Computed values

Within r²SCAN molecular dynamics, one impact of a neutral 15 eV Ar atom on freestanding 1L h-BN (perpendicular incidence, target point 0.1 Å from the highest B, line 0.10 Å from the top B atom and 1.38 Å from the top N atom, substrate at 0 K, depth zero at the host's highest atom and negative above it) (remark: one trajectory, not a mean) is found to have a depth z of the projectile 1.3 fs into the simulation of -3.49 Å, a depth z of the projectile 8.9 fs into the simulation of -2.84 Å, a depth z of the projectile 16.6 fs into the simulation of -2.20 Å, a depth z of the projectile 26.2 fs into the simulation of -1.50 Å, a depth z of the projectile 29.8 fs into the simulation of -1.32 Å and a depth z of the projectile 61.9 fs into the simulation of -1.39 Å.
One impact of a neutral 50 eV Ar atom on uncovered MgO(100) substrate (0° incidence (along the surface normal), flight line 0.62 Å from O and 1.48 Å from Mg in the top plane, slab temperature 0 K, depth = distance below the highest host atom, negative if above) was studied in r²SCAN molecular dynamics (remark: one trajectory, not a mean), where its depth z of the projectile 0.8 fs into the simulation equals -3.77 Å, its depth z of the projectile 5 fs into the simulation equals -3.12 Å, its depth z of the projectile 9.2 fs into the simulation equals -2.47 Å, its depth z of the projectile 13.4 fs into the simulation equals -1.82 Å, its depth z of the projectile 18 fs into the simulation equals -1.18 Å and its depth z of the projectile 20.1 fs into the simulation equals -0.93 Å.